amorphous InGaZnO4, In atom (neighbours O at 2.09, 2.10, 2.14, 2.15 and 2.20 Å; nearest metal In at 3.23 Å; 2.67 Å from the defect) at interstitial H (charge 0; as H on metal; nearest metals Zn at 1.9 Å, In at 2.7 Å, Ga at 2.9 Å, Ga at 3.2 Å and In at 3.2 Å) by DFT-r2SCAN (remark: a learned potential made the glass; the structure isn't a minimum in HSE06; this form is never the stable one in HSE06) → site-projected s spin magnetisation (PAW sphere) -0.003 electrons, p contribution to the atom's net spin in its projector augmented-wave (PAW) sphere -0.002 electrons, d-orbital spin population in the atom's PAW sphere 0.003 electrons